| Compound | Space group | Case | Functional | Vacuum work function [eV] |
|---|---|---|---|---|
| DyPdIn | P-62m | (11-20) surface, ending in 2 In over 3 Pd | r²SCAN | 4.0 |
| rhombohedral LaY2Ni9 | R-3m | (10-11) surface plane, terminated by a half layer of La over Ni | r²SCAN | 3.0 |
| DyNiGa2 | Cmcm | (001) surface, ending in Ga over DyNi | r²SCAN | 4.3 |
| tetragonal Ba9Ge4O | I4/m | (100) surface plane, terminated by BaO over Ge | r²SCAN | 2.2 |
| orthorhombic Sr3GaAlSn2 | Imm2 | (101) surface plane, terminated by Ga over Al | r²SCAN | 3.7 |
| tetragonal MnAu4 | I4/m | (101) surface plane, terminated by Au over Mn | r²SCAN | 4.6 |
| orthorhombic Sr3Ga4 | Immm | (011) surface plane, terminated by Sr over Sr and Ga | r²SCAN | 2.5 |
| tetragonal TiMo5Si2 | P-4m2 | (110) surface plane, terminated by 2 Si over 2 Mo | r²SCAN | 4.6 |
| Sc2AsSe | R-3m | (10-11) surface, ending in Se over Sc | r²SCAN | 4.5 |
| orthorhombic Zr3PdPt2In2Ga | Amm2 | (011) surface plane, terminated by In over Pt | r²SCAN | 4.6 |
| orthorhombic La6Si7Br3 | Pmmn | (001) surface plane, terminated by Br over 2 Br, 2 La and Si | r²SCAN | 4.5 |
| G-phase V6Ni16Si7 | - | (111) surface plane, terminated by 3 V over 3 Ni | r²SCAN | 4.5 |
| hexagonal Hf2GaC | P63/mmc | (10-11) surface plane, terminated by a half layer of C over Ga | r²SCAN | 4.0 |
| o-ZrRuP | - | (100) surface plane, terminated by Zr over Ru | r²SCAN | 2.8 |
| orthorhombic Pt2NiGe | Fmmm | (111) surface plane, terminated by Ni over PtGe | r²SCAN | 5.1 |
| tetragonal Pt5SnSi | P4/mmm | (100) surface plane, terminated by Pt2Sn over Pt3Si | r²SCAN | 4.6 |